1. TiCo2NiSi5 in P3m1, Nb atom occupying a Ti lattice site (NbTi), 1/4 substitution: DFT-LDA electronic DOS in a window of about ±0.4 eV centered on the Fermi energy 0.404 states/eV per atom
2. Ba4Ag2Ga in R-3m, neutral Ga-site vacancy (VGa), 28 atoms/cell: rev-vdW-DF2 electronic DOS in a window of about ±0.4 eV centered on the Fermi energy 0.860 states/eV per atom
3. NbMoSSe3 in Pmm2, neutral Mo antisite on the Nb site (MoNb) (next to 6 Se), 24 atoms/cell: GFN1-xTB (tight binding) electronic DOS in a window of about ±0.4 eV centered on the Fermi energy 0.639 states/eV per atom
4. CrRhPtPd in Pm, neutral Pd vacancy, 32-atom cell: HSE06 hybrid DFT electronic DOS in a window of about ±0.4 eV centered on the Fermi energy 0.545 states/eV per atom, spin polarization around the Fermi energy 1.97 %, total spin moment per cell 0.111 μ_B, largest on-site spin moment 3.254 μ_B
5. Ca2Rh3As in R-3m, neutral Ca-site vacancy (VCa), 24 atoms/cell: HSE06 hybrid DFT electronic DOS in a window of about ±0.4 eV centered on the Fermi energy 0.392 states/eV per atom
6. YZnSn in P63/mmc, Pb atom occupying a Sn lattice site (PbSn), 1/12 substitution: GGA-PBEsol electronic DOS in a window of about ±0.4 eV centered on the Fermi energy 0.207 states/eV per atom
7. CsCl-type MnPd: GGA-PBEsol (remark: not the ground state) electronic DOS in a window of about ±0.4 eV centered on the Fermi energy 0.574 states/eV per atom, spin polarization around the Fermi energy -42.10 %, largest on-site spin moment 3.988 μ_B; vs experimental value: MnPd (P4/mmm): ordered moment = 4.4 μB (for Mn, neutron diffraction)
8. Mg4RhCu3 in P4/mmm: r2SCAN meta-GGA electronic DOS in a window of about ±0.4 eV centered on the Fermi energy 0.380 states/eV per atom
9. Pd3PtCu4 in Im-3m: HSE06 hybrid DFT (remark: doubtful: the average over energy may be far from the value at the Fermi level itself, and can even change the other way) electronic DOS in a window of about ±0.4 eV centered on the Fermi energy 0.615 states/eV per atom
10. Fe4Rh4Ni5 in P-1, neutral Fe antisite on the Rh site (FeRh), 26 atoms/cell: GGA-PBEsol electronic DOS in a window of about ±0.4 eV centered on the Fermi energy 1.116 states/eV per atom, spin polarization around the Fermi energy -18.42 %, total spin moment per cell 34.67 μ_B, largest on-site spin moment 2.870 μ_B
11. β-Ti3Au, Pd atom occupying an Au lattice site (PdAu), 1/16 substitution: GGA-PBEsol electronic DOS in a window of about ±0.4 eV centered on the Fermi energy 1.056 states/eV per atom
12. Bi2Sn3As6 in Cm: r2SCAN meta-GGA electronic DOS in a window of about ±0.4 eV centered on the Fermi energy 0.258 states/eV per atom
13. NbPd2 in Immm, Zn substituting for Pd, 1 in 18: HSE06 hybrid DFT electronic DOS in a window of about ±0.4 eV centered on the Fermi energy 0.471 states/eV per atom
14. La2MoO5 in I4/m, Nb atom occupying a Mo lattice site (NbMo), 1/4 substitution: GGA-PBEsol (remark: doubtful: the cell isn't fully relaxed) electronic DOS in a window of about ±0.4 eV centered on the Fermi energy 0.262 states/eV per atom, spin polarization around the Fermi energy -15.97 %, total spin moment per cell 1.019 μ_B, largest on-site spin moment 0.226 μ_B
15. Zr3V3C in Fd-3m, Mo substituting for V (site 1 of 2), 1 in 12: BEEF-vdW electronic DOS in a window of about ±0.4 eV centered on the Fermi energy 1.194 states/eV per atom
16. MgTaRh2 in P4/mmm: rMS-RPBEl electronic DOS in a window of about ±0.4 eV centered on the Fermi energy 0.699 states/eV per atom
17. Sn5Te7 in P-3m1, P atom occupying a Te lattice site (PTe) (site 1 of 4), 1/21 substitution: HSE06 hybrid DFT electronic DOS in a window of about ±0.4 eV centered on the Fermi energy 0.377 states/eV per atom
18. Sc2MoGa5 in I4mm, neutral Sc vacancy, 32-atom cell: r2SCAN meta-GGA electronic DOS in a window of about ±0.4 eV centered on the Fermi energy 0.369 states/eV per atom
19. Sc3CoIn2 in P4/mmm, neutral Co vacancy, 24-atom cell: GGA-PBEsol electronic DOS in a window of about ±0.4 eV centered on the Fermi energy 0.686 states/eV per atom, spin polarization around the Fermi energy 7.34 %, largest on-site spin moment 0.826 μ_B
20. K2VFCl4 in P4/mmm: vdW-DF-cx electronic DOS in a window of about ±0.4 eV centered on the Fermi energy 0.420 states/eV per atom, spin polarization around the Fermi energy 100 %, largest on-site spin moment 1.897 μ_B
21. HfPdIn in P31m, Sn atom occupying an In lattice site (SnIn), 1/9 substitution: OFR2 electronic DOS in a window of about ±0.4 eV centered on the Fermi energy 0.476 states/eV per atom
22. TaMoS3Te in Imm2: optB88-vdW electronic DOS in a window of about ±0.4 eV centered on the Fermi energy 0.332 states/eV per atom
23. Mo3VSe6Te2 in Cm, W atom occupying a Mo lattice site (W_Mo) (next to 6 Se), 1/6 substitution: r2SCAN+D3(BJ) electronic DOS in a window of about ±0.4 eV centered on the Fermi energy 0.443 states/eV per atom
24. YMn2PN in Cmcm: GGA-PBEsol electronic DOS in a window of about ±0.4 eV centered on the Fermi energy 0.772 states/eV per atom, spin polarization around the Fermi energy -15.11 %, largest on-site spin moment 0.493 μ_B